crystal, symmetry, case, method, lowest optical phonon at the zone centre (negative if imaginary) [cm⁻¹]
rhombohedral Zn4S3Te, #160, -4.5% uniaxial deformation along [0001], PBEsol, 36.29